DFT results

When ErTl (110) (Pm-3m, cubic) (5.3 Å film) is calculated with DFT-PBEsol, the magnetic moment is 1.19 μB/atom.
When N replacing O (site 2 of 3) in ordered Hg0.25Zn0.75O (Pmn21, orthorhombic) (1 in 16) is calculated with DFT-r2SCAN, the net spin moment of the cell is 1 μB and the largest spin moment on one atom is 0.474 μB.
We ran DFT-PBEsol on Y2Pd6B (0001) (R-3m, rhombohedral) (18.5 Å film) and found that its density of states within about 0.2 eV of the Fermi level is 0.467 states/eV per atom.
We ran DFT-r2SCAN on Cs2Na4CuAgO4 (Cmmm, orthorhombic) (remark: doubtful) and found that its electron effective mass is 0.54 m_e.